First-principles data

When a defect pair of Y replacing Al and a vacant Al site in Al1 N1 (charge -1, spin 1, about Cs symmetry, nucleus: Al with 4 N at 1.87 to 1.89 Å, 1.88 Å from the atom with the most spin, mean of 2 alike) is calculated with DD-PBE0 on HSE06 geometries (remark: the sign means little, as η is near 1), the ²⁷Al quadrupolar coupling constant is 3.22 MHz.
We ran r²SCAN on HSE06 geometries on vanadium replacing Al in sapphire (Al₂O₃) (charge -1, spin 3/2, about C3 symmetry, nucleus: Al with 6 O at 1.81 to 1.98 Å, 3.52 Å from the atom with the most spin, mean of 3 alike) and found that its ²⁷Al quadrupolar coupling constant is -3.62 MHz and its Voronoi spin population of the atom is 0.003 electrons.